Calculations on the recoil ejection of F from the surface of MgO(100) slab, bare before O was replaced by 2 F at 0.7 per nm² (one trajectory with 7.186 eV imparted along the outward normal to the topmost atom, F, held to the surface by 2 F-Mg bonds, 1.41 nm² surface cell at 0 K) with r2SCAN molecular dynamics yield a PE gain (t = 6.42 fs) of 0.73 eV, a PE gain (t = 13.35 fs) of 1.78 eV, a PE gain (t = 19.68 fs) of 2.44 eV, a PE gain (t = 27.95 fs) of 2.96 eV and a PE gain (t = 35.35 fs) of 3.31 eV.
Calculations on one impact of a neutral 25 eV Ar atom on monolayer of WSe2 (incident along the normal, aimed at a point 0.1 Å from the highest W atom, on a line that passes 1.84 Å from Se at the top and 1.87 Å from Se at the top, slab at 0 K, depths below the host's highest atom, negative above it) with r2SCAN molecular dynamics (remark: one trajectory, not a mean) yield a PE gain (t = 45.4 fs) of 16.24 eV, a PE gain (t = 63.8 fs) of 12.68 eV, a PE gain (t = 77 fs) of 13.52 eV, a PE gain (t = 89.3 fs) of 13.82 eV, a PE gain (t = 101.4 fs) of 13.75 eV and a PE gain (t = 113.5 fs) of 13.63 eV.
Calculations on the recoil ejection of Cu from the surface of uncovered Cu(110) substrate (50° off-normal (outward) kick at a random open azimuth to the topmost Cu with 7 Cu-Cu bonds to the surface, 10.89 eV, one trajectory, 0.72 nm² cell, 0 K) with r2SCAN molecular dynamics (remark: may be off, as the trajectory didn't conserve energy well) yield a PE gain (t = 13.96 fs) of 0.60 eV, a PE gain (t = 28.53 fs) of 1.01 eV, a PE gain (t = 43.4 fs) of 1.50 eV, a PE gain (t = 60.38 fs) of 2.01 eV, a PE gain (t = 79.55 fs) of 2.53 eV and a PE gain (t = 103.18 fs) of 3.34 eV.
Calculations on the recoil ejection of F from the surface of hydroxylated monoclinic HfO2(001), with 7.6 bridging OH per nm², then modified (OH replaced by F: 0.9 per nm²) (T = 0 K, cell area A = 1.06 nm², E_recoil = 9.518 eV, outward and ⊥ surface, F bound to 2 substrate Hf atoms, height −0.60 Å relative to the topmost atom, single trajectory) with r2SCAN molecular dynamics (remark: the fragment may still share charge with the slab where its flight was stopped) yield a PE gain (t = 48.25 fs) of 5.73 eV and a PE gain (t = 57.25 fs) of 5.87 eV.
Calculations on the recoil ejection of Ni from the surface of uncovered Ni(111) substrate (outermost Ni atom (9 Ni–Ni bonds to the surface) given a recoil energy of 6.479 eV along the outward normal, 0.62 nm² cell, 0 K, single trajectory) with r2SCAN molecular dynamics yield a PE gain (t = 12.95 fs) of 0.67 eV, a PE gain (t = 23.6 fs) of 1.40 eV, a PE gain (t = 37.53 fs) of 2.41 eV, a PE gain (t = 50.78 fs) of 3.37 eV, a PE gain (t = 69.83 fs) of 4.41 eV and a PE gain (t = 93.97 fs) of 5.20 eV.
With r2SCAN molecular dynamics, we obtain for one impact of a neutral 25 eV Ar atom on uncovered Ru(0001) substrate (target at 0 K, bombarded at normal incidence, line of incidence 1.49 and 1.54 Å from two Ru atoms in the top surface plane, depth zero at the highest host atom, negative on the vacuum side) (remark: one trajectory, not a mean) a PE gain (t = 204.6 fs) of 4.66 eV and a PE gain (t = 330.4 fs) of 9.78 eV.
With r2SCAN molecular dynamics, we obtain for the recoil ejection of GeF from the surface of initially bare Ge(100), with buckled dimers (p(2×2)), then modified (added F: 12.5 per nm²) (kick along the outward normal to the group GeF as a whole, which has 2 Ge-Ge and 2 Ge-F bonds to the surface and whose Ge lies 1.73 Å below the highest atom, 1.28 nm² cell at 0 K, one trajectory after a recoil of 5.754 eV) a PE gain (t = 15.71 fs) of 0.99 eV, a PE gain (t = 33.33 fs) of 2.38 eV, a PE gain (t = 52.95 fs) of 2.70 eV, a PE gain (t = 75.83 fs) of 2.83 eV, a PE gain (t = 98.71 fs) of 3.01 eV and a PE gain (t = 121.6 fs) of 3.26 eV.
Calculations on one impact of a neutral 5 eV F atom on Si(100)-2×1 fully covered by Br-Si-Si-Br dimers (normal incidence, aimed 0.1 Å from the highest Si atom, on a line passing 0.77 Å from an Br 2.1 Å above the top and 0.10 Å from an Si at the top, slab at 0 K, depths below the host's highest atom, negative above it) with r2SCAN molecular dynamics (remark: one trajectory, not a mean) yield a PE gain (t = 160.3 fs) of 1.75 eV and a PE gain (t = 538.3 fs) of 0.67 eV.
Calculations on one impact of a neutral 25 eV Ar atom on uncovered Al(100) substrate (target at 0 K, bombarded at normal incidence, line of incidence 1.06 and 1.96 Å from two Al atoms in the top surface plane, depth zero at the highest host atom, negative on the vacuum side) with r2SCAN molecular dynamics (remark: one trajectory, not a mean) yield a PE gain (t = 1.2 fs) of -0.02 eV, a PE gain (t = 7.1 fs) of 0.09 eV, a PE gain (t = 13 fs) of 0.72 eV, a PE gain (t = 19.1 fs) of 2.74 eV, a PE gain (t = 25.8 fs) of 8.01 eV and a PE gain (t = 27.3 fs) of 8.89 eV.
Calculations on one impact of a neutral 50 eV Ar atom on clean Si0.5Ge0.5(100)-p(2×2) surface with buckled dimers (normally incident, aimed 0.68 Å from Ge at depth 4.4 Å and 1.25 Å from Si at depth 5.8 Å, substrate temperature 0 K, depths relative to the highest substrate atom, negative above it) with r2SCAN molecular dynamics (remark: one trajectory, not a mean) yield a PE gain (t = 536.8 fs) of 17.19 eV.
With r2SCAN molecular dynamics, we obtain for one impact of a neutral 25 eV Ar atom on β-Si3N4 (0001) face with 6.0 Si–H/nm² plus 6.0 NH/nm² (incidence ⊥ surface, H 0.10 Å off the incident axis at height 0.6 Å, N 0.53 Å off it at depth 0.2 Å, slab T = 0 K, depth from the top host atom (+ below, − above)) (remark: one trajectory, not a mean) a PE gain (t = 1.2 fs) of -0.03 eV, a PE gain (t = 7.1 fs) of 0.04 eV, a PE gain (t = 13 fs) of 0.97 eV, a PE gain (t = 19.8 fs) of 5.38 eV, a PE gain (t = 26.2 fs) of 10.50 eV and a PE gain (t = 28.6 fs) of 11.09 eV.
With r2SCAN molecular dynamics, we obtain for the recoil ejection of SiF(OH) from the surface of reconstructed a-SiO2 surface with OH, further modified with 0.7 HF per nm² (15.68 eV center-of-mass recoil of SiF(OH) along the outward normal, with its Si atom 2.58 Å below the highest atom and 2 Si-O bonds to the substrate, cell area 1.45 nm², T = 0 K, one trajectory) (remark: a learned potential made the glass) a PE gain (t = 7.88 fs) of 2.37 eV, a PE gain (t = 17.37 fs) of 5.76 eV, a PE gain (t = 29.22 fs) of 8.55 eV, a PE gain (t = 46.73 fs) of 10.25 eV, a PE gain (t = 75.65 fs) of 11.94 eV and a PE gain (t = 110.39 fs) of 11.44 eV.